Calculated properties

r2SCAN+D3(BJ) gives a 2D sheet of BiTeSe4 (space group P-1, triclinic) (1-layer) a density of states within about 0.2 eV of the Fermi level of 0.540 states/eV per atom.
TM gives the (1 1 0) ScNi surface (space group Pm-3m, cubic) (4.4 Å thick film) a density of states within about 0.2 eV of the Fermi level of 0.810 states/eV per atom.
HISS predicts that the (11-20) surface of BaZn (space group P63/mmc) (11.5 Å film) has a density of states within about 0.2 eV of the Fermi level of 0.667 states/eV per atom.
PBEsol gives the (1 1 0) Mg3Gd2Ni2 surface (space group Cmmm, orthorhombic) (7.6 Å thick film) a density of states within about 0.2 eV of the Fermi level of 0.871 states/eV per atom, a spin polarisation near the Fermi level of -1.90 % and a largest spin moment on one atom of 6.999 μB.
HSE06 gives the (100) surface of Ag3Cu (space group P4/nmm) (5.7 Å film) a density of states within about 0.2 eV of the Fermi level of 0.256 states/eV per atom.
BEEF-vdW gives the (1 1 0) Pt5Ge surface (space group C2/m, monoclinic) (4.5 Å thick film) a density of states within about 0.2 eV of the Fermi level of 1.219 states/eV per atom.
r²SCAN predicts that the (110) surface of Mg2Hf2Ti (space group I4/mmm) (8.5 Å film) has a density of states within about 0.2 eV of the Fermi level of 0.951 states/eV per atom.
mBEEF gives the (1 0 0) Fe2ZnAl surface (space group I-4m2, tetragonal) (7.2 Å thick film) a density of states within about 0.2 eV of the Fermi level of 0.652 states/eV per atom, a spin polarisation near the Fermi level of -44.25 % and a largest spin moment on one atom of 2.813 μB.
HSE06 gives the (10-10) Zr3Ir2PdAl3 surface (space group P-62m, hexagonal) (18.5 Å thick film) a density of states within about 0.2 eV of the Fermi level of 0.442 states/eV per atom.
rVV10 gives a 2D sheet of NpSe3 (space group P2_1/m, monoclinic) (1-layer) a density of states within about 0.2 eV of the Fermi level of 0.698 states/eV per atom, a spin polarisation near the Fermi level of 100 % and a largest spin moment on one atom of 3.122 μB.
r2SCAN+D3(BJ)-ATM gives the (110) surface of Sc2PdAg (space group P4/mmm) (11.7 Å film) (remark: doubtful: the k-mesh, or the interpolation on it, may be too coarse) a density of states within about 0.2 eV of the Fermi level of 0.745 states/eV per atom.
HISS predicts that the (0 0 1) AgInSn3 surface (space group C2/m, monoclinic) (5.8 Å thick film) (remark: doubtful) has a density of states within about 0.2 eV of the Fermi level of 0.284 states/eV per atom.
r2SCAN+D3(BJ) predicts that Au2Ag (space group Cmcm) has a density of states within about 0.2 eV of the Fermi level of 0.270 states/eV per atom.
BLYP predicts that the (010) surface of Fe5PtPdNi3 (space group Amm2) (3.6 Å film) has a density of states within about 0.2 eV of the Fermi level of 0.931 states/eV per atom and a largest spin moment on one atom of 2.996 μB.
optB88-vdW predicts that Au4InSnSb2 (space group I4/mmm, tetragonal) (remark: doubtful) has a density of states within about 0.2 eV of the Fermi level of 0.493 states/eV per atom.
PBEsol predicts that the (0 0 1) AgAuTe surface (space group C2/m, monoclinic) (16.7 Å thick film) has a density of states within about 0.2 eV of the Fermi level of 0.167 states/eV per atom.
r2SCAN+D3(BJ)+SOC gives the (10-10) surface of Bi2AsSe (space group R-3m) (10.6 Å film) a density of states within about 0.2 eV of the Fermi level of 0.302 states/eV per atom.
HSE06 predicts that PtZnIn (space group F-43m, cubic) has a density of states within about 0.2 eV of the Fermi level of 0.345 states/eV per atom and a mean Fermi velocity of 11.99 10⁵ m/s.
BEEF-vdW gives the (1 1 0) TaW5Mo4 surface (space group P4/mmm, tetragonal) (6.7 Å thick film) a density of states within about 0.2 eV of the Fermi level of 1.016 states/eV per atom.
PBEsol predicts that the (11-20) RuNi2Cu surface (space group R3m, rhombohedral) (7.7 Å thick film) has a density of states within about 0.2 eV of the Fermi level of 1.490 states/eV per atom, a spin polarisation near the Fermi level of -26.57 % and a largest spin moment on one atom of 0.568 μB.
HSE06 gives the (1 0 0) Fe2TlSe2 surface (space group I4/mmm, tetragonal) (5.4 Å thick film) a density of states within about 0.2 eV of the Fermi level of 0.220 states/eV per atom, a spin polarisation near the Fermi level of -81.31 % and a largest spin moment on one atom of 3.302 μB.
HSE06 predicts that the (1 0 0) Ca2Ag surface (space group I4/mmm, tetragonal) (7.3 Å thick film) (remark: doubtful) has a density of states within about 0.2 eV of the Fermi level of 0.719 states/eV per atom.
mBEEF predicts that a (10-10) film of Ti6CuTe2 (about 12 Å thick (on the ordered crystal's own axes)) (remark: doubtful: the cells may be in different spin or electronic states, so their differences needn't come from the stated change) has a density of states within about 0.2 eV of the Fermi level of 1.340 states/eV per atom.
r²SCAN gives the (0 1 0) LaYPt2 surface (space group Amm2, orthorhombic) (7.6 Å thick film) a density of states within about 0.2 eV of the Fermi level of 0.701 states/eV per atom.